Simulation summary

compound & case & theory & remark & reaction energy at infinite separation of reactants and products [eV] \\
\hline
a Ge dangling bond (backed by two Si and one Ge) near the interface of SiO2 on relaxed Si0.75Ge0.25(001) & 0.9 Å into the Si0.75Ge0.25 from interface 1, total charge 0, reaction: Ge• + H2 → Ge-H + H & HSE06 & one path at one site in one model; an end point may not be fully relaxed; this method missed its lab check & 1.27 \\
•Si≡Si_3 centre near the interface of Si(001)/SiO$_{2}$/HfO$_{2}$ & 0.6 Å into the Si from interface 4, the lower (001) face of Si against SiO2, total charge 0, reaction: Si• + HF → Si-F + H & r²SCAN+rVV10 & one path at one site in one model; not checked against measurements & 0.42 \\
As_2O≡Ga• centre near the interface of Al$_{2}$O$_{3}$ on cation-terminated In$_{0.5}$Ga$_{0.5}$As(001) & 0.5 Å into the In0.5Ga0.5As from interface 2, the lower cation-terminated (001) face of In0.5Ga0.5As against Al2O3, total charge 0, reaction: Ga• + HF → Ga-F + H & r2SCAN & one path at one site in one model; not checked against measurements & 0.42 \\
Ge•(Si₂Ge) dangling bond near the relaxed Si$_{0.5}$Ge$_{0.5}$(001)/SiO$_{2}$ boundary & 1.4 Å into the Si0.5Ge0.5 from interface 1, total charge 0, reaction: Ge• + HF → Ge-F + H & HSE06 & one path at one site in one model; not checked against measurements & 1.43 \\